Q: What does r2SCAN-D4//ωB97X-D3(BJ) give for the homogeneous gas reaction in which Ru(CO)3 oxidatively adds HI to afford RuHI(CO)3 (remark: the same calculation in ωB97M-V missed its lab check on transition metals' reaction enthalpies)?
A: The molar reaction enthalpy Δ_rH at T = 298 K is -239.8 kJ/mol.

Task: estimate the r2SCAN-D4//ωB97X-D3(BJ) result for the gas-phase reaction HfCpCl3 + Si(OH)(OSiH3)3 → HfCp(OH)Cl2 + SiCl(OSiH3)3 (second reactant: a molecular model of a lone silanol; surface modeled: silica) (remark: not checked against measurements).
Answer: molar reaction enthalpy Δ_rH at T = 298 K 40.0 kJ/mol

Task: estimate the optB88-vdW//PBE0-D3(BJ) result for the gas-phase reaction MoOBr4 → MoOBr3 + Br (remark: not checked against measurements).
Answer: enthalpy change for the reaction at 298 K 175.4 kJ/mol

Task: estimate the PBE0-D3(BJ) result for the gas-phase reaction BH2OC(CF3)(CHC(CF3)(O)) → BHOC(CF3)(CHC(CF3)(O)) + H (remark: not checked against measurements).
Answer: enthalpy change for the reaction at 298 K 172.7 kJ/mol and Δ_rS(298 K, 1 bar) 105 J/(mol K)

Task: estimate the ωB97M-V//ωB97X-D3(BJ) result for the gas-phase ligand exchange MoOF4 + SiH3N(CH3)2 → MoO(N(CH3)2)F3 + SiH3F (remark: not checked against measurements).
Answer: molar reaction enthalpy Δ_rH at T = 298 K -69.3 kJ/mol, reaction free energy ΔG at 100 °C and 1 bar -68.2 kJ/mol, reaction free energy ΔG at 200 °C and 1 bar -67.2 kJ/mol, reaction free energy ΔG at 300 °C and 1 bar -66.1 kJ/mol and reaction free energy ΔG at 400 °C and 1 bar -64.8 kJ/mol

Task: estimate the CCSD(T)//ωB97X-D3(BJ) result for the exchange reaction MoCl5(g) + AlH3(g) → MoHCl4(g) + AlH2Cl(g) (remark: not checked against measurements).
Answer: molar reaction enthalpy Δ_rH at T = 298 K -108.4 kJ/mol

Q: What does CCSD(T)//PBE0-D3(BJ) give for the gas-phase reaction Te(SiMe3)2 + HF → Te(SiMe3)F + SiHMe3 (remark: not checked against measurements)?
A: The ΔH(298 K) of reaction is 134.9 kJ/mol.

Q: What does ωB97M(2)//PBE0-D3(BJ) give for the gas-phase reaction P(OtBu)3 + NH3 → P(NH2)(OtBu)2 + tBuOH (remark: not checked against measurements)?
A: The ΔH(298 K) of reaction is 35.4 kJ/mol.

Task: estimate the PBE0-D3(BJ) result for the gas-phase reaction AlH2Cl → AlH + HCl (remark: not checked against measurements).
Answer: ΔH(298 K) of reaction 277.1 kJ/mol and entropy change of the reaction at 298 K and 1 bar 121 J/(mol K)

Task: estimate the r2SCAN-D4//ωB97X-D3(BJ) result for the gas-phase abstraction Pt(MeCp)(CH3)3 + NH2 → Pt(MeCp)(CH2)(CH3)2 + NH3 (remark: the same calculation in ωB97M-V missed its lab check on transition metals' reaction enthalpies).
Answer: molar reaction enthalpy Δ_rH at T = 298 K -35.4 kJ/mol

Task: estimate the PBE0-D3(BJ) result for the gas-phase reaction PH2(tBu) + H2O → PH2(OH) + isobutane (remark: not checked against measurements).
Answer: ΔH(298 K) of reaction -2.2 kJ/mol and entropy change of the reaction at 298 K and 1 bar 14 J/(mol K)

Q: What does CCSD(T)//ωB97X-D3(BJ) give for the gas-phase abstraction Al(CH3CH(CH3)O)(CH3)2 + OH → Al(CH3C(CH3)O)(CH3)2 + H2O?
A: The molar reaction enthalpy Δ_rH at T = 298 K is -104.1 kJ/mol.